formula & space group & system & method & remark & result \\
\hline
MnCo2InN & P2/m & Bi substituting for In, 1 in 6 & HSE06 & not the ground state; doubtful: the cells may be in different spin or electronic states, so their differences needn't come from the stated change & average DOS within approximately ±0.4 eV of the Fermi level 0.180 states/eV per atom; spin polarization near the Fermi level 21.07 %; total spin moment per cell 37.99 Bohr magnetons \\
TiHfTaSe6 & P1 & neutral Se vacancy (next to 2 Hf and 1 Ta), 36-atom cell & HISS & - & average DOS within approximately ±0.4 eV of the Fermi level 0.285 states/eV per atom \\
SnGe4Si9 & R3m & - & r²SCAN+rVV10 & - & average DOS within approximately ±0.4 eV of the Fermi level 0.068 states/eV per atom \\
BiAsSe & Pnma & - & r²SCAN & - & average DOS within approximately ±0.4 eV of the Fermi level 0.065 states/eV per atom \\